crystal, method, result
CH2BrI system, r²SCAN-D4, lattice energy 53.9 kJ/mol
CH2ClI system, Quantum ESPRESSO (B86bPBE-XDM), lattice energy 53.2 kJ/mol
CH2I2 system, VASP (vdW-DF2), lattice energy 68.6 kJ/mol
CF2Br2 system, Quantum ESPRESSO (B86bPBE-XDM), lattice energy 32.1 kJ/mol
CH2Br2 system, VASP (PBE-MBD), lattice energy 41.0 kJ/mol; molar volume 59.5 cm³/mol
GeHBr(CN)2 system, our DFT code (PBE-D3), lattice energy 81.8 kJ/mol; molar volume 82.0 cm³/mol
CHClI2, VASP (PBE-TS), lattice energy 65.1 kJ/mol; molar volume 85.7 cm³/mol
CBr2(CH3)(CN), our DFT code (PBE-D3), lattice energy 65.4 kJ/mol; molar volume 86.9 cm³/mol